Calculated properties

RPBE//rev-vdW-DF2 run on bond cleavage in CHCHCHCC* yielding CCHCHCC* and H* on the Mo/N-terminated (001) facet of β-phase Mo2N (remark: not checked against measurements) finished: reaction energy with each species adsorbed separately = 0.29 eV
optB88-vdW//rev-vdW-DF2 run on *CH2NCCH → *CHCNCH + *H on the Al/Co-terminated CoAl(110) facet (remark: not checked against measurements) finished: reaction energy with each species adsorbed separately = -0.48 eV
r2SCAN+rVV10 run on amorphous Al2O3 with 7.2×10¹⁴ OH/cm², reaction [C5HF6O2]* + MoCl5 → Cl* + [C5HF6O2]MoCl4 at a full inhibitor layer of hexafluoroacetylacetone (enol) (bound by Hhfac + OH* → C5HO2F6* + H2O; 2.7 per nm²), less one molecule per cell,, 1.11 nm² periodic slab model (remark: not checked against measurements; one patch of a glass that a learned potential made; the separated products may be too high; the slab has a lower form) finished: E(separated products) − E(separated reactants) = 0.36 eV
HSE06-D3(BJ)//r2SCAN+rVV10 with a ωB97M-V cluster correction run on OH-terminated α-quartz SiO2(0001) (geminal silanols, 9.7 OH/nm²), etch step (*O)2SiF(OH) + HF(g) + NH3(g) → (*O)2SiF2 + H2O(g) + NH3(g) (HF replacing OH, with NH3 as the proton's relay), lateral cell size: 1.44 nm² (remark: not checked against measurements) finished: net energy change from isolated reactants to isolated products = 0.11 eV, energy of the adsorbed products relative to the separated reactants = -0.62 eV, total desorption energy of the two gaseous products = 0.73 eV
r2SCAN+rVV10//rev-vdW-DF2 run on reaction Ni(EtCp)2* → Ni(cyclo[C(CHCH3)CHCHCHCH])(EtCp)* + H* on Al/Ni-terminated NiAl(110) (remark: this method puts whole depositions too far uphill) finished: reaction energy with each species adsorbed separately = -0.43 eV
r2SCAN+rVV10//rev-vdW-DF2 run on the reaction MoO2Br* → MoO2* + Br* on Mo(321) (remark: this method puts whole depositions too far uphill) finished: reaction energy with each species adsorbed separately = -0.95 eV
rev-vdW-DF2 on r2SCAN+rVV10 geometries run on Al2SiO5 in non-crystalline form, reaction Al-O + HF → Al-F + H-O of one molecule with one Al-O bond, minimum from a search over such bonds (remark: the same calculation in r2SCAN+rVV10 missed its lab check on reaction energies; a learned potential made the glass; the search is unsure in glasses with a metal; the attacked bond doesn't fully break) finished: energy change on reaction, starting from the free gas and the gas-free glass (negative when favoured) = -1.87 eV
optB88-vdW//rev-vdW-DF2 run on elementary step SiCl3OH* + * → SiCl2OH* + Cl* on tetragonal WSi2(112) with Si termination (remark: not checked against measurements) finished: reaction energy with each species adsorbed separately = -1.23 eV
optB88-vdW//rev-vdW-DF2 run on SiH2I(ads) → SiHI(ads) + H(ads) on Si-terminated RhSi(011) (MnP type, axes b < a < c) (remark: not checked against measurements) finished: reaction energy with each species adsorbed separately = -0.11 eV
rev-vdW-DF2 run on surface reaction CH2CNHCH_ads → CH2CNHC_ads + H_ads on single-crystal Rh(111) (remark: not checked against measurements) finished: reaction energy with each species adsorbed separately = 0.12 eV
rev-vdW-DF2 run on dissociation of adsorbed SiBr into adsorbed Br and adsorbed Si on the Si-terminated NbSi2(10-12) surface (remark: not checked against measurements) finished: reaction energy with each species adsorbed separately = -0.17 eV
r2SCAN on r2SCAN+rVV10 geometries run on HfO2 in non-crystalline form, reaction Hf-O + HCl → Hf-Cl + H-O of one molecule with one Hf-O bond, for a single typical 2.12 Å bond, target Hf 7-fold coordinated by O, leaving O 4-fold by Hf at 97°, 103° and 104° to the bond (remark: the same calculation in r2SCAN+rVV10 missed its lab check on reaction energies; a learned potential made the glass; other bonds change too; the search is unsure in glasses with a metal; the molecule falls apart with no barrier; the attacked bond doesn't fully break; includes a lasting rearrangement of the glass) finished: energy change on reaction, starting from the free gas and the gas-free glass (negative when favoured) = 2.29 eV
RPBE//rev-vdW-DF2 run on elementary step CH3N* + * → CH3* + N* on tetragonal MoSi2(112) with Si termination (remark: not checked against measurements; the surface itself rearranges) finished: reaction energy with each species adsorbed separately = -0.86 eV
RPBE//rev-vdW-DF2 run on fragmentation of surface-bound Al(N(CH3)2)Br2 into AlBr2 and N(CH3)2 adsorbates on the aluminum-terminated (110) facet of Al3Ta (remark: this method puts whole depositions too far uphill) finished: reaction energy with each species adsorbed separately = 0.42 eV
optB88-vdW//rev-vdW-DF2 run on elementary step CH3NCH2CH* → CH3N* + CH2CH* on NiSi(111) with mixed Ni/Si termination (remark: not checked against measurements) finished: reaction energy with each species adsorbed separately = -0.60 eV
r2SCAN+rVV10//rev-vdW-DF2 run on surface reaction H2O_ads → OH_ads + H_ads on single-crystal Ir(211) (remark: not checked against measurements) finished: reaction energy with each species adsorbed separately = -0.84 eV